Computed values

diamond cubic Si (space group Fd-3m), Co on Si's site, charge -2, spin 3/2, about Td symmetry, nucleus: Si with 1 Co at 2.31 Å and 3 Si at 2.34 to 2.35 Å, 2.31 Å from the atom with the most spin, mean of 4 alike | r2SCAN on HSE06 geometries (remark: sensitive to the k-mesh) | net spin on the atom (in its Voronoi cell): 0.098 electrons
3C-SiC (space group F-43m), B on C's site, 3C polytype, charge +1, spin 1, about C3v symmetry, nucleus: Si with 3 C at 1.86 to 1.88 Å and 1 B at 2.02 Å, 2.02 Å from the atom with the most spin, mean of 3 alike | DFT-HSE06 (remark: the ground state is unsure) | net spin on the atom (in its Voronoi cell): 0.095 electrons | net p spin on the atom (in its PAW sphere): 0.050 electrons | net d spin on the atom (in its PAW sphere): 0.020 electrons